compound, case, theory, remark, "binding energy of the Rh 3d5/2 photoemission line (zero at the Fermi level, calibrated using one measured line) [eV]", Rh 3d5/2 BE shift from the substrate signal [eV]
adsorbate-free Rh(111), "surface Rh atom (bonded to 9 Rh, and to N and Si of the adsorbate; 0.1 Å above the adsorbate-free surface's top heavy atom) beside reacted SiMe3(NHSiMe3) (split into C4H13NSi2 (on Rh) and 2 × CH3 (on Rh)), surface concentration Γ = 1.01 nm⁻²", RPBE ΔSCF on r2SCAN+rVV10 geometries, "its lab check passed, but had no case like this; other products may be lower", 307.09, -0.13